According to LDA, a two-dimensional crystal of tantalum disulphide (double layer, interlayer rotation 180°, S–S eclipsed across the interface) has a workfunction of 5.34 eV. According to r²SCAN+rVV10, TaLiNCl (space group No. 187) (remark: doubtful) has an electronic density of states near the Fermi level (within about 0.4 eV) of 0.372 states/eV per atom. At the B3LYP level, Zn2HgCdSe4 (space group No. 156) (m/n superlattice, m = 1, n = 1) shows a calculated electronic band gap of 1.28 eV. At the GGA-PBEsol level, Co2NiPdGeSi3 (space group Pm) (2 + 2 superlattice) shows an average bond length from Ni to its 10 closest atoms of 2.541 Å and an average bond length from Pd to its 10 closest atoms of 2.607 Å.